DFT results

Within scalar-relativistic CCSD(T), a system of two uncharged Na atoms in free space (lowest electronic state found, relative to the separate atoms) (remark: not checked against measurements) is found to have an E_int at R = 1.4 Å of 5.620 eV, an E_int at R = 1.5 Å of 3.801 eV, an E_int at R = 1.6 Å of 2.615 eV, an E_int at R = 1.8 Å of 1.232 eV, an E_int at R = 2 Å of 0.460 eV and an E_int at R = 2.2 Å of -0.036 eV.
Ru on In's site in bixbyite In2O3 (Ia-3) (on the 8a site with 6 O neighbours at a mean 2.18 Å, in the growth that favours it most, with chemical potentials relative to the elements of 0 eV for Ru and -1.94 eV for In) was studied in r2SCAN with HSE06 band edges (remark: the defect may not keep this charge in a larger cell; not checked against measurements), where its defect formation energy of the +3 charge state for EF at the valence band edge equals -2.99 eV.
B occupying a Si site at the coincidence-site-lattice Σ5 (210)[001] symmetric tilt boundary in fluorite NiSi2 (one solute atom per 1.30 nm²) was studied in DFT (PBEsol) (remark: not checked against measurements; the fracture surfaces are metastable; the cut leaves faces that lie above the crystal's plain ones), where its solute-induced change in the work of separation per solute atom in the Rice-Wang model, lowest-energy site on either fracture surface (negative = embrittling) equals 0.14 eV.
Within LAK on r2SCAN geometries, an O atom (bonded to 3 Ga; to 2 Ga and 1 Zn without the defect; 2.01 Å from the defect) at an O vacancy (charge +2; the missing O was bonded to 1 Ga and 2 Zn; nearest metals Ga at 2.0 Å, Ga at 3.0 Å, Zn at 3.0 Å, Zn at 3.0 Å and Ga at 3.1 Å) in a-InGaZnO4 (cooling rate 270 K/ps) (remark: such values missed their lab check; a learned potential made the glass; includes a lasting rearrangement of the glass) is found to have a C_Q (e²qQ/h) of ¹⁷O of 5.57 MHz.
Within RPA@PBEsol//r2SCAN+rVV10, H2O adsorbed on Ge(100)-(2×1), with one OH and one H on each dimer, and every OH on the same side of the row (coverage 0.78 per nm², intact) (remark: not checked against measurements) is found to have an adsorption energy (negative if bound) of -0.57 eV.
Within HSE06 on r2SCAN+rVV10 geometries, zinc blende Al0.75Sc0.25N with Zn on 12.5% of the cation sites and compensating vacancies on 4.17% of the N sites (stress-free, one quasi-random Al30Sc12Zn6N46 cell) (remark: this method missed its lab check) is found to have a theoretical band gap (counting any defect levels) of 1.91 eV.
Within binary-encounter-Bethe (BEB) theory on Hartree-Fock orbitals with an ωB97M-V threshold, gaseous CHBr (name: bromomethylene) (remark: not checked against measurements; a ground state's spin is unsure) is found to have a total cross section for ionization by electron impact at 10 eV of 0.0625 Å², a total cross section for ionization by electron impact at 12 eV of 0.384 Å², a total cross section for ionization by electron impact at 15 eV of 1.23 Å², a total cross section for ionization by electron impact at 20 eV of 2.78 Å², a total cross section for ionization by electron impact at 30 eV of 4.70 Å² and a total cross section for ionization by electron impact at 50 eV of 6.14 Å².
Within PBEsol ΔSCF on r2SCAN+rVV10 geometries, an O atom (in H2HfO2; bonded to H and Hf; one of 2 alike) of the adsorbed product of the step O-H* + O-Hf(OH)3* → (O)2Hf(OH)2* + H2O (earlier: HfCl4 binds at O-H and loses Cl as HCl, then H2O replaces the grafted group's Cl with OH, releasing HCl (three times)) on hydroxylated α-Al2O3 (0001) facet with bridge-bonded OH at a surface concentration of 15.3/nm² (coverage 0.73 per nm²) (remark: not checked against measurements; the product may have lower forms) is found to have an O 1s binding energy shift relative to O bonded to 2 H in gas-phase H2O of -4.49 eV.
Within LDA on r2SCAN+rVV10 geometries, a freestanding (110)-oriented HfO2 thin film 8 cation layers thick, cut from the ferroelectric orthorhombic Pca2_1 phase (polar axis c, with 3 × (O added as a peroxide) on each face per 36 Å² cell) (remark: not checked against measurements) is found to have a surface energy σ (mean of both faces, relative to the crystal and free O2 at 0 K) of 1.91 J m⁻², a relative energy (references: bulk monoclinic P21/c and free O2, 0 K) of 591.8 meV per cation, a parent bulk phase energy with the monoclinic (P21/c) bulk set to zero of 48.6 meV per cation, an adsorption energy per O atom as peroxide, relative to the bare film and O2 (negative if favorable) of 0.027 eV and a magnitude of the vacuum potential step across the slab of 0.38 eV.
3-hexyne adsorbed on clean TiN(100) (1.16 nm² cell) was studied in rev-vdW-DF2//r2SCAN+rVV10 (remark: not checked against measurements), where its molecular E_ads, negative for exothermic adsorption equals -0.75 eV.
Hf0.5Zr0.5O2:Sc (12.5 cat%) in the monoclinic P21/c phase with compensating V_O on 3.12% of sites (clamped to the polar phase's (111) plane at +2% biaxial strain, in its own lowest orientation, one quasi-random Hf14Zr14Sc4O62 cell) was studied in r2SCAN+rVV10, where its effective coordination number around O equals 3.4 and its mean O bond length equals 2.123 Å.
Within optB88-vdW//rev-vdW-DF2, adsorbed cyclic C(CHCH3)CHCHCHCH on the IrAl(110) surface exposing both Al and Ir (remark: the same calculation in rev-vdW-DF2 missed its lab check on binding energies) is found to have a harmonic Gibbs free energy of adsorption at 10 Pa and 200 °C of -0.76 eV, a harmonic Gibbs free energy of adsorption at 10 Pa and 300 °C of -0.46 eV and a harmonic Gibbs free energy of adsorption at 10 Pa and 400 °C of -0.17 eV.
A Ti atom (bonded to 2 O at 1.91 to 1.95 Å and 5 N at 2.07 to 2.59 Å; 0.4 Å outside the electrode's outer plane) in a stack of MIM structure with a monoclinic ZrO2(010) dielectric, TiN(001) electrodes and 5.5 × 10¹⁴ cm⁻² of excess O was studied in r2SCAN ΔSCF (remark: atoms' shifts narrowly missed their lab check; one small model of the interface), where its Ti 2p3/2 binding energy relative to the Fermi level, calibrated to one measured line equals 456.42 eV and its Ti 2p BE shift vs. the electrode-interior average equals 1.38 eV.
the reaction SiH3Cl* → SiH2Cl* + H* on Si-terminated CoSi2(111) precovered with 5.4 SiCl per nm² (1.12 nm² cell) was studied in harmonic transition-state theory on RPBE//rev-vdW-DF2 (remark: DFT didn't follow the whole path), where its log10 of the reverse rate constant in s⁻¹ at 300 °C, per site at unit coverages equals 3.3.
Within hybrid DFT (HSE06), an O vacancy (charge +1; the missing O was bonded to 4 Zn; nearest metals Zn at 1.8 Å, Zn at 2.2 Å, Zn at 2.2 Å, Zn at 2.5 Å and Zn at 3.3 Å) in amorphous gallium-zinc oxide (1:2 Ga:Zn) (remark: not checked against measurements; a learned potential made the glass; it may ionize in a larger cell) is found to have an E(q) − [E(q+1) + E(q−1)]/2 (positive means charge state q is never stable) of 0.78 eV.
the aqueous cleavage of the Ti-N bond of Ti(OH)3-NH2 (a cluster model of the oxidised surface of a nitride of Ti) by HO2⁻ (keeping its O-O bond) (3 further explicit waters, etchant at 1 mol/L, a path on which the metal first binds the new group) was studied in LC-ωPBE-D3(BJ)/SMD//B3LYP-D4 (remark: this method missed its lab check; includes the metal's uptake of water; the metal may hold too few waters), where its free energy of the pre-reaction complex with respect to the isolated reactants at 25 °C equals -38.9 kJ/mol, its Gibbs energy of activation Δ‡G for TS1 measured from the isolated reactants (formation of the Ti-O bond, 25 °C) equals 4.4 kJ/mol, its relative Gibbs energy ΔG of the intermediate (bond uncleaved, incoming non-water group bound to the metal, 25 °C, separated reactants as zero) equals -42.7 kJ/mol, its relative free energy of TS2 at 25 °C (Ti-N cleavage, separated reactants taken as zero) equals -16.2 kJ/mol and its ΔGPC relative to isolated reactants (T = 25 °C) equals -56.7 kJ/mol.
Within RPBE-D3//r2SCAN+rVV10, MgCp2 adsorbed on a free monolayer of MoS2 (coverage 0.72 per nm², intact) (remark: not checked against measurements) is found to have an adsorption energy (negative if bound) of -0.49 eV.
Within DFT (PBEsol), vacancies created by randomly removing W atoms in hexagonal WC (P-6m2) (11.8 per 100 lattice sites, or 24% of the W sites) (remark: some light atoms bonded to each other; not fully relaxed) is found to have a calculated density of 12.6 g/cm3 and a volumetric strain with respect to the ideal crystal with an equal number of sites (error bar of at least 0.5 percentage points) of -2.3 %.
Within scalar-relativistic MP2, an isolated system of one neutral sodium atom and one neutral platinum atom (lowest electronic state found, classical scattering by the repulsive part of the potential, by centre-of-mass energy) (remark: not checked against measurements) is found to have a MTCS at 100 eV of 3.66 Å².
tetragonal (P42/nmc) ZrO2 with Gd on 6.25% of the cation sites and compensating vacancies on 1.56% of the O sites (clamped to the polar phase's (111) plane at -3% biaxial strain, in its own lowest orientation, one quasi-random Zr30Gd2O63 cell) was studied in r2SCAN+rVV10 (remark: this method missed its lab check; the tetragonal cell is distorted, and is tetragonal only on average), where its energy relative to the antipolar Pbca film equals -37.2 meV per formula unit.
Sr-doped wurtzite ZnO with Sr on 25% of cation sites (stress-free, one quasi-random Zn36Sr12O48 cell, single domain) was studied in hybrid DFT (HSE06) (remark: the same calculation in r2SCAN+rVV10 missed its lab check), where its effective piezoelectric coefficient d33,f of a clamped film along c equals 8.96 pm/V.
Within r2SCAN-D4//ωB97X-D3(BJ), the gas-phase dissociative electron attachment e⁻ + TaCl5(NMe3) → TaCl4(NMe3) + Cl⁻ (remark: not checked against measurements) is found to have a thermochemical threshold at 0 K of 0.11 eV.
The reaction [C2H3O2]* + Hf(OiPr)4 → OiPr* + [C2H3O2]Hf(OiPr)3 (Hf(OiPr)4 = tetraisopropoxohafnium) at a full inhibitor layer of acetic acid (bound by AcOH + NH2* → C2H3O2* + NH3; 4.3 per nm²), less one molecule per cell, on amorphous Si3N4 with 4.3 NH2 and 4.3 NH per nm² (1.16 nm² cell, gas at 10 Pa) was studied in transition-state theory on HSE06-D3(BJ)//r2SCAN+rVV10 (remark: not checked against measurements; crowded by its periodic images; from a constrained structure, not a true saddle; its edge-sharing tetrahedra may be unusually reactive; one patch of a glass that a learned potential made; the slab has a lower form; with estimated vibrations), where its log10 of the first-order rate constant for reaction of the adsorbed species, in s⁻¹, at 250 °C equals -7.9.
Within PBE0-D3(BJ)/SMD//B3LYP-D4 with no outer waters, the aqueous conversion of [NiF2(OH)(H2O)3]⁻ (distorted octahedral, triplet) to [NiF2(OH)(H2O)2]⁻ (square pyramidal, triplet) (balanced by liquid water) (remark: not checked against measurements) is found to have a standard Gibbs free energy change at 25 °C of 0.2 kJ/mol.